{"compound": "O-site N dopant in amorphous InGaZnO (In/Ga/Zn = 1/1/2)", "system": "charge -1, as a nitride ion, with N bonded to Zn at 1.91 Å, Zn at 1.96 Å, Ga at 1.97 Å, In at 2.08 Å", "method": "r2SCAN meta-GGA", "remark": "a learned potential made the glass", "highest harmonic LVM wavenumber of the defect in a rigid host [cm⁻¹]": 694, "net charge on that N (Bader partitioning) [e]": -1.53}